DFT results

At the r2SCAN level, an Ga3≡N• dangling bond near the Si3N4/polar GaN interfaces (1.0 Å into the GaN from interface 2, the N face, (000-1), of GaN against Si3N4, total charge +1, reaction: N-H + H on an anion → bare N + H2) (remark: one path at one site in one model; the bonds that change differ from those named; the end was held apart, and is no minimum; a doubtful saddle; no saddle lies above both ends; more than one step, with one saddle converged; the path dips below its start; a lower spin state wasn't relaxed; only H's modes are counted; not checked against measurements) shows a ZPE(TS) − ZPE(initial state), H isotope of -0.235 eV, a zero-point vibrational energy (ZPVE) correction to the forward barrier height, deuterium case of -0.166 eV, a zero-point energy correction to the reverse barrier for hydrogen of 0.000 eV, a zero-point correction to the reverse barrier with deuterium of 0.000 eV, a ZPE correction to the reaction energy (H) of -0.235 eV and a zero-point vibrational energy (ZPVE) correction to the energy of reaction, deuterium case of -0.166 eV. At the r2SCAN level, a regular Si-O bond near the interface of SiO2 on GaN(1-100) (1.3 Å into the amorphous SiO2 from interface 1, total charge 0, reaction: Si-O + H2 → Si-H + H-O) (remark: one path at one site in one model; only H's modes are counted; not checked against measurements) shows a ZPE(TS) − ZPE(initial state), H isotope of 0.081 eV, a zero-point vibrational energy (ZPVE) correction to the forward barrier height, deuterium case of 0.057 eV, a zero-point energy correction to the reverse barrier for hydrogen of -0.124 eV, a zero-point correction to the reverse barrier with deuterium of -0.088 eV, a ZPE correction to the reaction energy (H) of 0.205 eV and a zero-point vibrational energy (ZPVE) correction to the energy of reaction, deuterium case of 0.145 eV.